formula & space group & theory & result \\
\hline
tetragonal Sn5AsTe4 & I4/mmm, no. 139 & r2SCAN+rVV10 & closest Sn–As contact distance 2.82 Å; closest Sn–Te contact distance 3.10 Å \\
monoclinic Ba3AuIn3 & C2/m, no. 12 & r2SCAN & closest Au–In contact distance 2.90 Å; shortest In–In distance 3.15 Å; closest Ba–Au contact distance 3.37 Å; closest Ba–In contact distance 3.59 Å \\
monoclinic BaSr3Pu2N6 & C2/m, no. 12 & r2SCAN & closest Pu–N contact distance 2.01 Å; closest Sr–N contact distance 2.42 Å; closest Ba–N contact distance 2.68 Å \\
monoclinic LiBaUN3 & P2_1/m, no. 11 & r2SCAN & closest Li–N contact distance 1.94 Å; closest U–N contact distance 1.98 Å; closest Ba–N contact distance 2.75 Å \\
La6RuBr10 & P-1 & r2SCAN+rVV10 & closest La–Ru contact distance 2.58 Å; closest La–Br contact distance 2.97 Å \\
NiAgAl2 & P4/mmm & r2SCAN & closest Ni–Al contact distance 2.48 Å; closest Ag–Al contact distance 2.81 Å \\
MgAl5 & Amm2 & r2SCAN & shortest Al–Al distance 2.78 Å; shortest Mg–Mg distance 2.86 Å \\
tetragonal MoRh2Pt6 & P4_2/mnm, no. 136 & r2SCAN & closest Rh–Pt contact distance 2.67 Å; closest Mo–Rh contact distance 2.70 Å; closest Mo–Pt contact distance 2.72 Å \\
Ti4Pd & I4/mmm & r2SCAN & closest Ti–Pd contact distance 2.75 Å; shortest Ti–Ti distance 2.79 Å \\
triclinic AuPuI6 & P-1, no. 2 & r2SCAN+rVV10 & closest Au–I contact distance 2.65 Å; closest Pu–I contact distance 3.14 Å \\
orthorhombic Cu2Zn4Al & Cmmm, no. 65 & r2SCAN & shortest Cu–Cu distance 2.35 Å; closest Cu–Zn contact distance 2.49 Å; shortest Zn–Zn distance 2.60 Å; shortest Al–Al distance 2.71 Å \\
triclinic C19H17NO2 & P-1, no. 2 & r2SCAN+rVV10 & closest C–H contact distance 1.08 Å; closest C–O contact distance 1.21 Å; shortest C–C distance 1.33 Å; closest C–N contact distance 1.39 Å \\